Calculated properties

Compound & Space group & Theory & Bulk modulus B0 [GPa] \\
\hline
Ag4HfTe4 & Pbam & r2SCAN & 47 \\
SrCaSi & Pnma & r2SCAN & 37 \\